Computed values

## La6RhZn2 (P-62m), neutral Rh interstitial, 27-atom cell, from the pure elements
r²SCAN+SOC results
ΔE_f: -1.44 eV